Crystal, Symmetry, Theory, Remark, Enthalpy of mixing ΔH_mix from the F-43m end members InSb and GaSb [meV atom⁻¹]
CuAu-ordered InGaSb2, P-4m2, PBE+D3, doubtful: it includes the strain energy of another functional's geometry, 14.40